DFT results

1. monoclinic HfO2 in P21/c, Al on Hf's site next to interstitial H, charge +1, spin 1/2, about C1 symmetry, nucleus: Al with 6 O at 1.87 to 2.18 Å, part of the defect, 2.93 Å from the atom with the most spin: DD-PBE0 on HSE06 geometries (remark: a lower, rearranged state exists; the isotropic part lacks core polarization) ²⁷Al isotropic hyperfine coupling constant -1.52 MHz, ²⁷Al anisotropic hyperfine constant b (A∥ = a + 2b) 0.52 MHz
2. ordinary Al–O bond in the vicinity of the interface of amorphous Al$_2$O$_3$ on amorphous In$_3$GaZn$_2$O$_8$, 2.8 Å into the amorphous Al2O3 from interface 2, total charge 0, reaction: Al-O + H2O → Al-OH + H-O: HSE06 (remark: one path at one site in one model; the bonds that change differ from those named; may include a change elsewhere in the stack; not checked against measurements) E$_{TS}$ − E$_{IS}$ 0.47 eV, reverse activation energy 0.19 eV, reaction energy, ΔE 0.27 eV
3. BOH/Ru(0001): rev-vdW-DF2 (remark: this method missed its lab check) formation energy E$_f$ with respect to gaseous BH$_3$, H$_2$O and H$_2$ -2.73 eV
4. amorphous indium gallium zinc oxide with an atomic ratio of In:Ga:Zn = 5:1:3, O atom (bonded to 2 In and 1 Zn; 2.92 Å from the defect) at an O vacancy holding two H (charge +2; as one H on metal and a hydroxyl; the missing O was bonded to 3 In and 1 Zn; nearest metals In at 2.1 Å, In at 2.1 Å, In at 2.6 Å, Zn at 2.7 Å and In at 3.6 Å): LAK on r2SCAN geometries (remark: such values missed their lab check; a learned potential made the glass; includes a lasting rearrangement of the glass) ¹⁷O NMR quadrupolar coupling parameter C_Q 3.13 MHz
5. 4H-SiC in P63mc, Cr on Si's site, 4H polytype, charge +1, spin 1/2, on the hexagonal site of Si, about C1 symmetry, nucleus: Cr with 4 C at 1.89 to 1.90 Å, part of the defect and with the most spin: HSE06 (remark: transition-metal guests' couplings missed their lab check; the orbital term is left out, and may be large) A$_{iso}$(⁵³Cr) 15.9 MHz, anisotropic hyperfine constant b of ⁵³Cr (A∥ = a + 2b) 21.7 MHz
6. Si(100)-(2×1) slab fully F-capped at the dimers, one F per dimer atom, etch step F2(g) → F (on a further Si and a further Si) + F (on the site's own Si), with the surface's Si-Si parted (the first reaction of F2 near the Si-Ge back bond of (*Ge)2SiF2; once the site has reacted with 1 F2; Ge in place of three of the site's Si neighbours), surface unit cell of 1.18 nm²: r2SCAN+rVV10 (remark: the saddle may be that of another motion) ZPE correction to E$_a$ (from the adsorbed state) -0.01 eV, zero-point energy correction to the transition-state energy, relative to the separated reactants 0.02 eV
7. InGaZnO4 in P2/m, N on O's site next to Zn on Ga's site, Ga and Zn ordered in rows, charge +3, spin 1/2, on the O site with 1 Ga and 3 In at a mean 2.15 Å, about C1 symmetry, nucleus: In with 5 O at 2.05 to 2.27 Å and 1 N at 2.28 Å, 2.28 Å from the atom with the most spin: DD-PBE0 on HSE06 geometries (remark: the isotropic part lacks core polarization) A$_{iso}$(¹¹⁵In) 56.1 MHz, b(¹¹⁵In) (A∥ = a + 2b) 9.21 MHz
8. the reaction CN* → C* + N* on Al/Co-terminated CoAl(110): RPBE//rev-vdW-DF2 activation energy from the adsorbed reactant 2.24 eV